Simulation summary

Formula; Case; Theory; Remark; Reaction entropy at 298 K and 1 bar [J/(mol K)]; Zero-point contribution to the reaction enthalpy [kJ/mol]
the gas-phase ligand exchange ZrHCl3 + BH3 → ZrH2Cl2 + BH2Cl; -; ωB97X-D3(BJ); -; 18.3; -1.7
metathesis reaction RhCl(CO)2 + SiF4 → RhF(CO)2 + SiClF3 in the gas phase; -; ωB97X-D3(BJ); -; 13.9; -1.4
the gas-phase oxidative addition Pt(CH3)2(CO)2 + H2O → PtH(CH3)2(OH)(CO)2; -; ωB97X-D3(BJ); the path may end in a higher isomer of the product; -143.0; 5.0
ligand-exchange reaction Ti(CH3)Cl3 + Al(N(CH3)2)3 → Ti(N(CH3)2)(CH3)Cl2 + Al(N(CH3)2)2Cl in the gas phase; -; ωB97X-D3(BJ); -; 31.8; 0.6
gas-phase protolysis Rh(MeCp)(chd) + HI → Rh(chd)I + MeCpH; MeCpH: 1-methylcyclopentadiene, chd: 1,3-cyclohexadiene; ωB97X-D3(BJ); -; 48.6; 10.1
gas-phase ligand exchange Hf(N(CH3)2)4 + Si2H6 → HfH(N(CH3)2)3 + CH3N(CH3)SiH2SiH3; -; ωB97X-D3(BJ); -; 15.8; 2.8
oxidative addition MoBr4(g) + CH4(g) → MoH(CH3)Br4(g); -; ωB97X-D3(BJ); -; -136.6; 3.3
metathesis reaction TaBr5 + SiH(CH3)3 → TaHBr4 + SiBr(CH3)3 in the gas phase; -; ωB97X-D3(BJ); -; 13.6; 0.5
the gas-phase protolysis Ru(Me-amd)2(CO)2 + H2O2 → Ru(Me-amd)(OOH)(CO)2 + HMe-amd; HMe-amd: N,N'-dimethylacetamidine, Me-amd: N,N'-dimethylacetamidinate; ωB97X-D3(BJ); -; 16.8; 5.5
metathesis reaction PtH2F4 + SiH4 → PtH3F3 + SiH3F in the gas phase; -; ωB97X-D3(BJ); a species has a lower, rearranged form; 26.2; 0.0
the gas-phase abstraction Ir(EtCp)(CO)2 + H → Ir(cyclo[C(CHCH3)CHCHCHCH])(CO)2 + H2; -; ωB97X-D3(BJ); -; 31.8; -11.3
gas-phase ligand exchange Ru(CH3)Cp(CO)2 + GeH4 → RuHCp(CO)2 + GeH3CH3; -; ωB97X-D3(BJ); -; 19.2; 2.3